* BiNbSe4 [Cmmm]: MACE-MPA-0 (machine-learned potential) lowest zone-center optical phonon frequency (negative if imaginary) -77.14 cm-1
* In4Ga4SSe7 [P3m1], 8 GPa: PBE+D3(BJ) directionally averaged hole effective mass (harmonic mean) 0.297 m_e
* Sb4Se3Te3 [Pmn21]: HSE06@PBE (remark: doubtful: the k-points may have missed a band edge, or a crossing of bands) calculated band-gap energy 0.63 eV; vs expt.: Sb2Se1.5Te1.5 (alloy): optical gap = 0.09 eV (optical properties)
* Mo2RhNiAl4 [R-3m], at 12 GPa: LDA atomic volume 12.6 Å³/atom
* PdNi2 [C2/c], +0.8% equibiaxial strain in (010): EAM (force field) atomic volume 12.5 Å³/atom
* PrTiO3 [R-3c], (0001)-plane biaxial strain: +2%, cell clamped out of plane: PBE total magnetic moment per atom 0.50 Bohr magnetons per atom; vs expt.: unstrained PrTiO3 (phase not stated): saturation moment per atom = 0.1 μB (4.2 K, net moment of non-collinear magnetic structure, magnetization)
* Cr2OTeCl2 [Pmm2]: PBE (remark: doubtful: it includes the strain energy of another functional's geometry) E_form -0.94 eV per atom
* Pb2HfTiO6 [P4/mmm], in the Pb2HfZrO6 lattice: PBEsol average nearest-neighbour interatomic distance 2.188 Å, average distance from the Ti site to its 6 nearest neighbors 2.031 Å
* GdRhAl [Pnma]: PBE+U total magnetic moment per atom 2.41 Bohr magnetons per atom
* Dy3Cr6Zn2 [I-42m]: PBE cell length a 9.374 Å, lattice parameter c 9.193 Å
* In3GaAs3Bi [Amm2]: PW91 atomic volume 31.0 Å³/atom
* Mo3ReS8 [P-6m2]: PBE+D3(BJ) cell length a 3.145 Å, lattice parameter c 23.99 Å, D_calc 5.905 g/cm^3, average nearest-neighbour interatomic distance 2.399 Å
* MoNbS4 [P-6m2]: PBE+D3(BJ) atomic volume 17.9 Å³/atom
* PbSiCSn [P3m1]: PBEsol (remark: doubtful: it includes the strain energy of another functional's geometry) E_form 0.47 eV per atom
* wurtzite SiGe [P63mc]: PBE Voigt–Reuss–Hill shear modulus 55.04 GPa, Hill Young's modulus EH 132.6 GPa, ΔE relative to P3m1 13.86 meV/atom
* Li2TaNbO6 [R-3]: SevenNet-l3i5 (machine-learned potential) c44 95.80 GPa, Poisson's ratio (Voigt–Reuss–Hill average) 0.244, longitudinal sound speed in the polycrystalline material 6.593 km/s, shear sound speed (polycrystalline) 3.838 km/s, θD^el 569.4 K
* PdPb4 [Ccce], uniaxially strained by +1% along [010], zero transverse strain: PBEsol σ_uniaxial (tensile > 0) 0.708 GPa
* Mg2Ge2N3Cl3 [R3]: PET-OMAD-S (machine-learned potential) (remark: without LO-TO splitting) maximum zone-center phonon frequency (no LO-TO splitting) 741 cm-1
* Ge3Si7 [R3m]: Tersoff (force field) c44 48.70 GPa, Poisson's ratio (Voigt–Reuss–Hill average) 0.251, empirically predicted hardness HV 8.198 GPa, longitudinal sound speed in the polycrystalline material 7.015 km/s, shear sound speed (polycrystalline) 4.047 km/s, θD^el 486.7 K
* AlGa3O6 [Cm]: MACE-MPA-0+D3(BJ) (machine-learned potential) E_form -2.38 eV per atom
* CdI2, sheet: HSE06 CBM depth below vacuum 3.64 eV
* silica [Pna21]: PBE E_form -2.81 eV per atom; vs expt.: SiO2 (phase not stated): formation enthalpy = -910.7 kJ/mol (298 K)
* ScCu3Se3 [R-3]: PBEsol directionally averaged hole effective mass (harmonic mean) 0.271 m_e
* W2MoGe2Si4 [Cm]: PET-OMAD-S (machine-learned potential) E_form -0.35 eV per atom